First-principles data

Crystal; Space group; Method; Result
tetragonal GaIn₃Zn₄Ca₂; P4̄m2; r²SCAN; "average Ca Bader charge 1.40 e; average Zn Bader charge -0.31 e; average In Bader charge -0.41 e; average Ga Bader charge -0.34 e"
Mg2Cu2Si; C2/c; r²SCAN; "average Mg Bader charge 1.59 e; average Cu Bader charge -1.04 e; average Si Bader charge -1.09 e"
monoclinic SnCoLa₂O₆; P2₁/c; r²SCAN+U; "average La Bader charge 2.16 e; average Co Bader charge 1.40 e; average Sn Bader charge 2.51 e; average O Bader charge -1.37 e"
Tl3Cd2MnF9; P-3m1; r²SCAN+U; "average Tl Bader charge 0.89 e; average Cd Bader charge 1.49 e; average Mn Bader charge 1.66 e; average F Bader charge -0.81 e"
monoclinic C₈H₁₂CuN₄O₆V₂; P2₁/c; r²SCAN+rVV10; "average Cu Bader charge 1.20 e; average V Bader charge 2.24 e; average C Bader charge 0.54 e; average O Bader charge -1.01 e; average N Bader charge -1.32 e; average H Bader charge 0.11 e"
hexagonal FeSc₆Ge₂; P6̄2m; r²SCAN; "average Sc Bader charge 1.33 e; average Fe Bader charge -3.26 e; average Ge Bader charge -2.37 e"
monoclinic NbPbRbO₄; P2₁/m; r²SCAN; "average Rb Bader charge 0.88 e; average Pb Bader charge 1.31 e; average Nb Bader charge 2.64 e; average O Bader charge -1.21 e"
tetragonal CoLaSb₂; P4/nmm; r²SCAN; "average La Bader charge 1.51 e; average Co Bader charge -0.19 e; average Sb Bader charge -0.66 e"
hexagonal Ni₂La₂GeP; P6̄m2; r²SCAN; "average La Bader charge 1.54 e; average Ni Bader charge -0.45 e; average Ge Bader charge -0.92 e; average P Bader charge -1.26 e"
trigonal Ir₂CaP₂; P3₂21; r²SCAN; "average Ca Bader charge 1.47 e; average Ir Bader charge -0.54 e; average P Bader charge -0.19 e"
monoclinic PaCu₂Ba₂S₅; C2/m; r²SCAN; "average Ba Bader charge 1.47 e; average Cu Bader charge 0.46 e; average Pa Bader charge 2.13 e; average S Bader charge -1.20 e"
orthorhombic Zn₄Cu₃Y₂; Fmmm; r²SCAN; "average Y Bader charge 1.59 e; average Cu Bader charge -0.54 e; average Zn Bader charge -0.39 e"
cubic AgBa₄; Pm3̄m; r²SCAN; "average Ba Bader charge 0.43 e; average Ag Bader charge -1.72 e"
tetragonal Pd₄NiSr₂Sb₃; P4̄m2; r²SCAN; "average Sr Bader charge 1.43 e; average Ni Bader charge 0.06 e; average Pd Bader charge -0.67 e; average Sb Bader charge -0.08 e"
monoclinic IrSc₄Cl₄; C2/c; r²SCAN; "average Sc Bader charge 1.60 e; average Ir Bader charge -3.07 e; average Cl Bader charge -0.83 e"
CrTa3Se8; P-6m2; r²SCAN+rVV10; "average Cr Bader charge 1.16 e; average Ta Bader charge 1.63 e; average Se Bader charge -0.76 e"
tetragonal disilver chromate (Ag₂CrO₄); I4̄2m; r²SCAN; "average Ag Bader charge 0.80 e; average Cr Bader charge 2.15 e; average O Bader charge -0.94 e"
tetragonal Sn₂Rh₂Ca; P4/nmm; r²SCAN; "average Ca Bader charge 1.46 e; average Rh Bader charge -1.00 e; average Sn Bader charge 0.27 e"
monoclinic IrCd₂Na₃O₆; C2/m; r²SCAN; "average Na Bader charge 0.87 e; average Cd Bader charge 1.22 e; average Ir Bader charge 1.98 e; average O Bader charge -1.17 e"
Mg4RhPd3; R-3m; r²SCAN; "average Mg Bader charge 1.58 e; average Rh Bader charge -1.74 e; average Pd Bader charge -1.53 e"
monoclinic SnMgN; C2/m; r²SCAN+rVV10; "average Mg Bader charge 1.68 e; average Sn Bader charge 0.41 e; average N Bader charge -2.10 e"
monoclinic calcium silicon nitride (CaSiN₂); P2₁/c; r²SCAN; "average Ca Bader charge 1.53 e; average Si Bader charge 3.15 e; average N Bader charge -2.34 e"
orthorhombic InRu₅Y₆; Cmmm; r²SCAN; "average Y Bader charge 1.51 e; average Ru Bader charge -1.63 e; average In Bader charge -0.93 e"
Ni12SnGe3; P4/mmm; r²SCAN; "average Ni Bader charge -0.10 e; average Sn Bader charge 0.60 e; average Ge Bader charge 0.22 e"
PdPtAl2; Fm-3m; r²SCAN; "average Pd Bader charge -1.39 e; average Pt Bader charge -2.68 e; average Al Bader charge 2.03 e"
Ac4Cu3GaO12; Im-3m; r²SCAN; "average Cu Bader charge 1.41 e; average Ga Bader charge 1.99 e; average Ac Bader charge 2.29 e; average O Bader charge -1.28 e"
orthorhombic ZnCu₁₄Rh; Amm2; r²SCAN; "average Rh Bader charge -0.51 e; average Cu Bader charge 0.01 e; average Zn Bader charge 0.30 e"
triclinic C₁₃H₉N₃O₆S₄; P1̄; r²SCAN+rVV10; "average C Bader charge -0.03 e; average H Bader charge 0.13 e; average O Bader charge -0.49 e; average N Bader charge 0.36 e; average S Bader charge 0.27 e"
orthorhombic ZnCu₅Y₆; Cmmm; r²SCAN; "average Y Bader charge 1.50 e; average Cu Bader charge -1.52 e; average Zn Bader charge -1.39 e"
monoclinic CrMoLa₂C₃; Cm; r²SCAN; "average La Bader charge 1.42 e; average Mo Bader charge 0.99 e; average Cr Bader charge 1.08 e; average C Bader charge -1.63 e"
rhombohedral MoWCr₂Ba₄O₁₂; R3̄m; r²SCAN+U; "average Ba Bader charge 1.58 e; average Cr Bader charge 1.89 e; average W Bader charge 3.12 e; average Mo Bader charge 2.31 e; average O Bader charge -1.29 e"
tetragonal Sn₂La₄C; I4/mmm; r²SCAN; "average La Bader charge 1.47 e; average Sn Bader charge -1.96 e; average C Bader charge -1.96 e"